Simulation summary

compound, space group, case, method, remark, result
Tb₆N₅, R-3m, spin polarization neglected, r2SCAN, -, formation enthalpy -1.75 eV atom⁻¹
CrCsGeSeS₃, R-3, (0001) facet, r2SCAN, -, VBM depth below vacuum 4.41 eV
CuNd₂KS₄, Cmcm, "gap: HSE06, wavelength: 589, thickness: 500", "r2SCAN with independent particles and HSE06's gap, where absorption reaches 1 per μm", "by direct transitions alone, 0.54 eV above the indirect gap", absorption onset (α = 1 μm⁻¹) 2.34 eV
Pd₂Na₂Sb, Cmce, (010) facet, r2SCAN+rVV10, -, E_surf 0.46 J/m^2
ZnLi₂GeC₆, P-6m2, -, r2SCAN, -, crystal density 2.82 g/cm^3; cohesive energy (E_coh) 5.52 eV atom⁻¹; D(EF) 0.09 per eV per atom
TcSc₂₂CaSe₂₄S₂₄, P1, (010) facet, r2SCAN, -, E_surf 0.29 J/m^2
Pt₄Ni₇Te, I4/mmm, -, r2SCAN, the magnetic order is undecided, largest atomic magnetic moment 0.99 Bohr magnetons; magnetisation μ0M 0.45 T; absolute spin polarisation at the Fermi level 61 %; ferromagnetic stabilization energy relative to the lowest competing magnetic order 0.0 meV per magnetic atom
NbBi₂O₅Cl, P-1, -, r2SCAN+D4, -, magnetic moment per atom 0.00 μB/atom
A15 NiV₃, -, -, r2SCAN, -, largest atomic magnetic moment 0.45 Bohr magnetons; magnetisation μ0M 0.00 T; absolute spin polarisation at the Fermi level 0.00 %; ferromagnetic stabilization energy relative to the lowest competing magnetic order -7 meV per magnetic atom
Zn₃IrCa, P4/nmm, -, r2SCAN, -, magnetic moment per atom 0.00 μB/atom
Pd₂NiZr, P6₃/mmc, -, r2SCAN, -, magnetic moment per atom 0.00 μB/atom
Nb₂CsAsSe₂, P-6m2, -, r2SCAN+rVV10, -, magnetic moment per atom 0.00 μB/atom
ZrF₂, P6₃/mmc, -, r2SCAN+D4, -, shear modulus 39 GPa; elastic modulus 94 GPa
Co₈La₃K₂Ge₈, I4/mmm, -, r2SCAN+rVV10, -, magnetic moment per atom 0.00 μB/atom
V₄ZrO₁₂, R-3, -, r2SCAN+U, -, formation enthalpy -2.56 eV atom⁻¹
Ga₉Cs₇S₁₆, P2, -, r2SCAN+rVV10, -, shear modulus 8 GPa; elastic modulus 21 GPa